Task: estimate the r2SCAN+rVV10 result for the reaction O-H* + Zr(NEtMe)4 → O-Zr(NEtMe)3* + HNEtMe (first ligand exchange) on a-Ta2O5 with 4.7 OH/nm² (cell cross-section 1.27 nm² parallel to the surface) (remark: one patch of a glass that a learned potential made).
Answer: ZPE(separated products) − ZPE(separated reactants) 0.07 eV

Q: What does r2SCAN+rVV10 give for the etch step (*Ge)GeBr3 + HBr(g) → *GeH + GeBr4(g) (HBr breaking the last Ge-Ge back bond; once the site has reacted with 2 Br2) on (2×1)-reconstructed Ge(100) surface with each dimer atom capped by a single Br (computational cell spanning 1.28 nm² in the surface plane) (remark: includes the strain of a crowded layer; may include the relief of strain in an etched pit; other bonds change too)?
A: The ΔE_ZPE (separated reactants → separated products) is 0.05 eV.

Task: estimate the r2SCAN+rVV10 result for the reaction S-S + HCl → S-Cl + H-S of one molecule with one S-S bond in a-GeS2 (scissile homonuclear S–S bond of 2.05 Å, picked for low TS energy, attacked S bound to 1 S and 1 Ge, leaving S bound to 1 S and 1 Ge at an angle of 100° to the bond) (remark: a learned potential made the glass; the attacked bond doesn't fully break).
Answer: ZPE correction to the reaction energy (from the gas-phase molecule and pristine glass) 0.07 eV

Q: What does r2SCAN+rVV10 give for the etch step *TaOF + *F → TaOF2(g) (the Ta is an adatom, and takes F from the terrace) on Ta(110) with 7.3 F/nm² on the terrace (simulation cell with a 1.23 nm² cross-section parallel to the surface) (remark: the open-shell product is less sure)?
A: The ΔZPE of reaction with the products at infinite separation is -0.03 eV.

Task: estimate the r2SCAN+rVV10 result for the reaction Cl(g) + H* → HCl(g) (abstraction by a radical) at a surface Ge atom on Ge(001)-2x1:H (cell cross-section 2.56 nm² parallel to the surface) (remark: the path is probably at a poor site).
Answer: ZPE(separated products) − ZPE(separated reactants) -0.02 eV

Task: estimate the r2SCAN+rVV10 result for the etch step HBr(g) → Br (on 1 Y) + H (on 1 O) (HBr splitting its H-Br bond, starting over Y and O) on hydroxylated bixbyite Y2O3(111), with 3.1 bridging OH per nm² (1.94 nm² cell).
Answer: reaction ZPE change, ΔZPE_rxn (product minus separated reactants) 0.15 eV

Task: estimate the r2SCAN+rVV10 result for the etch step (*N)2SiF2 + HF(g) → (*N)SiF3 + *NH (HF breaking the Si-N back bond; once the site has reacted with 1 HF) on amorphous Si3N4 functionalized with NH2 (4.3/nm²) and NH (4.3/nm²) (cleavage of the 1.72 Å bond of the Si initially coordinated by F at 1.59 and 1.60 Å and N at 1.72 and 1.73 Å, cell area 1.16 nm²) (remark: its edge-sharing tetrahedra may be unusually reactive; one patch of a glass that a learned potential made; one site of one small amorphous model; the surface is metastable, as it has a lower form).
Answer: ΔE_ZPE for forming the product from the separated reactants 0.11 eV

Task: estimate the r2SCAN+rVV10 result for the etch step (*NH)2(*O)SiF + HCl(g) → (*NH)(*O)SiClF + *NH2 (HCl breaking the Si-N back bond) on amorphous Si2N2O with 1.7 NH2, 3.4 OH and 3.4 NH per nm² (at the Si that starts bonded to F at 1.59, O at 1.64, N at 1.69 and N at 1.71 Å, whose 1.71 Å bond breaks, 1.18 nm² cell) (remark: its edge-sharing tetrahedra may be unusually reactive; one patch of a glass that a learned potential made; one site of one small amorphous model; the surface is metastable, as it has a lower form).
Answer: ΔE_ZPE for forming the product from the separated reactants 0.14 eV

Task: estimate the r2SCAN+rVV10 result for the reaction Zr-O + H2S → Zr-SH + H-O of one molecule with one Zr-O bond in a-ZrO2 (one bond chosen as representative, 2.18 Å long, coordination 7 O at the attacked Zr and 3 Zr at the leaving O, angles to the bond at that O 102° and 103°) (remark: a learned potential made the glass; other bonds change too; the attacked bond doesn't fully break).
Answer: ZPE correction to the reaction energy (from the gas-phase molecule and pristine glass) 0.19 eV

Task: estimate the r2SCAN+rVV10 result for the reaction Ga-O + CH3OH → Ga-OCH3 + H-O of one molecule with one Ga-O bond in a-InGaZnO4 (at one 1.85 Å bond picked as typical, with the attacked Ga bonded to 4 O, and the leaving O to 1 Ga, 1 Zn and 1 In at angles of 112° and 119° to the bond) (remark: a learned potential made the glass; other bonds change too; the molecule falls apart with no barrier; the attacked bond doesn't fully break).
Answer: ZPE correction to the reaction energy (from the gas-phase molecule and pristine glass) 0.15 eV

Task: estimate the r2SCAN+rVV10 result for the reaction Si-H + H2 → Si-H + H2 of one molecule with one Si-H bond in silicon-rich hydrogenated amorphous silicon nitride (SiN:H) with 13% H (modelled as Si52N56H16) (at one 1.5 Å bond picked for a low transition state, with the attacked Si bonded to 1 H, 1 N and 2 Si, and the leaving H to 1 Si) (remark: the glass is a bond-switching model; an exchange, so it measures only a rearrangement of the glass; the search may have missed a lower form).
Answer: vibrational zero-point term in the reaction energy (starting from the free molecule and the gas-free glass, ending with the by-product as free gas) 0.00 eV

Task: estimate the r2SCAN+rVV10 result for the reaction Mg-O + HF → Mg-F + H-O of one molecule with one Mg-O bond in amorphous CaMgSi2O6 (at one 1.9 Å bond picked for a low transition state, with the attacked Mg bonded to 4 O, and the leaving O to 1 Si and 1 Mg at an angle of 141° to the bond) (remark: a learned potential made the glass; other bonds change too; the molecule falls apart with no barrier; the attacked bond doesn't fully break).
Answer: ZPE correction to the reaction energy (from the gas-phase molecule and pristine glass) 0.11 eV

Q: What does r2SCAN+rVV10 give for the reaction SiMe3(NMe2) → SiMe3* + NMe2* (dissociative adsorption) on clean Ti(0001) (cell cross-section 1.19 nm² parallel to the surface) (remark: r2SCAN+rVV10's magnetism here may be an artefact)?
A: The difference in zero-point energy between the product and the separated reactants (product minus reactants) is -0.08 eV.

Task: estimate the r2SCAN+rVV10 result for the etch step *Ni + *Br → NiBr(g) (the Ni is an adatom, and takes Br from the terrace) on NiAl(110) with 1.1 Br per nm² on its terrace (0.92 nm² cell) (remark: another form of the site takes a further ligand with no barrier; the open-shell product is less sure).
Answer: ΔZPE of reaction with the products at infinite separation -0.04 eV

Q: What does r2SCAN+rVV10 give for the reaction Al-O + H2 → Al-H + H-O of one molecule with one Al-O bond in a-Al2SiO5 (breaking one 1.7 Å bond picked so that both TS and product lie low in energy, where the target Al has 4 bonds to O and the outgoing O has 2 to Al meeting at 126°) (remark: a learned potential made the glass; the attacked bond doesn't fully break)?
A: The ZPE correction to the reaction energy (from the gas-phase molecule and pristine glass) is 0.22 eV.

Q: What does r2SCAN+rVV10 give for the etch step (*Si)(*SiF)SiF2 + F(g) → (*SiF)SiF3 + *Si• (F• breaking the Si-Si back bond; once the site has reacted with 1 F2) on Si(110) surface with each topmost Si atom bonded to one F atom (computational cell spanning 1.25 nm² in the surface plane)?
A: The ΔE_ZPE for forming the product from the separated reactants is 0.06 eV.

Task: estimate the r2SCAN+rVV10 result for the etch step *InCl2 + Cl2(g) → *InCl2-Cl + Cl (on 1 P), where Cl is shared with In (Cl2 splitting its Cl-Cl bond; once the site has reacted with 2 Cl2) on clean InP(110) surface (simulation cell with a 1.47 nm² cross-section parallel to the surface) (remark: the reference surface relaxed to a lower form).
Answer: reaction ZPE change, ΔZPE_rxn (product minus separated reactants) 0.03 eV

Task: estimate the r2SCAN+rVV10 result for the reaction O-H* + GaCl3 → O-GaCl2* + HCl (first ligand exchange) on hydroxylated cubic bixbyite In2O3(111) with 3.4 bridging OH groups per nm² (cell cross-section 1.78 nm² parallel to the surface) (remark: other bonds change too).
Answer: ZPE(separated products) − ZPE(separated reactants) -0.07 eV

Task: estimate the r2SCAN+rVV10 result for the reaction Ta-N + HBr → Ta-Br + H-N of one molecule with one Ta-N bond in amorphous Ta3N5 (at one 2 Å bond picked for a low transition state, with the attacked Ta bonded to 5 N, and the leaving N to 3 Ta at angles of 113° and 137° to the bond) (remark: a learned potential made the glass; other bonds change too; the molecule splits at another bond first; the attacked bond doesn't fully break).
Answer: ZPE correction to the reaction energy (from the gas-phase molecule and pristine glass) 0.16 eV

Q: What does r2SCAN+rVV10 give for the reaction SiH2* → SiH* + H* (decomposition of an adsorbed fragment; the group's H moves to a surface Si atom that is two bonds from its site) bridging the two atoms of one dimer (Si and Si) on otherwise clean 2×1 surface of fully strained Si0.5Ge0.5(001) on Si, in-plane strain −2.0% (cell cross-section 2.36 nm² parallel to the surface) (remark: one random arrangement of the alloy; the path was followed in a higher electronic state)?
A: The change in zero-point energy on reaction is -0.02 eV.

Task: estimate the r2SCAN+rVV10 result for the reaction Mg-O-H* + SiMe3(NMe2) → Mg-O-SiMe3* + HNMe2 (next cycle's ligand exchange; following O-H* + MgCp2 → O-Mg(C5H5)* + CpH and then O-Mg(C5H5)* + H2O → O-Mg(OH)* + CpH; the grafted Mg is bonded to two O and one OH of the surface) on SiO2(101) (α-cristobalite, 4.9 single silanols/nm²) (calculated in a cell of 1.63 square nanometers) (remark: other bonds change too; the reference surface relaxed to a lower form; the starting fragment isn't quite the equation's).
Answer: ZPE contribution to ΔE_rxn (separated products relative to separated reactants) 0.04 eV

Q: What does r2SCAN+rVV10 give for the etch step *AlCl + HCl(g) → *AlCl-Cl + H (on 1 N), where Cl is shared with Al (HCl splitting its H-Cl bond; once the site has reacted with 1 HCl) on pristine AlN(10-10) (computational cell spanning 0.93 nm² in the surface plane) (remark: other bonds change too; the product isn't quite the equation's)?
A: The ΔE_ZPE for forming the product from the separated reactants is 0.14 eV.

Task: estimate the r2SCAN+rVV10 result for the reaction Al-O + HF → Al-F + H-O of one molecule with one Al-O bond in a-LaAlO3 (for one 1.78 Å Al–O bond chosen for a low-energy transition state, attacked Al bonded to 4 O, leaving O bonded to 3 Al and 1 La at 91°, 92° and 175° to that bond) (remark: a learned potential made the glass; other bonds change too; the molecule falls apart with no barrier; the attacked bond doesn't fully break).
Answer: ZPE correction to the reaction energy (from the gas-phase molecule and pristine glass) 0.12 eV

Q: What does r2SCAN+rVV10 give for the reaction Si-O + H2S → Si-SH + H-O of one molecule with one Si-O bond in amorphous HfSiO4 (at one 1.6 Å bond picked for a low transition state, with the attacked Si bonded to 4 O, and the leaving O to 2 Si at an angle of 130° to the bond) (remark: a learned potential made the glass; the molecule splits at another bond first; the attacked bond doesn't fully break)?
A: The ZPE correction to the reaction energy (from the gas-phase molecule and pristine glass) is 0.16 eV.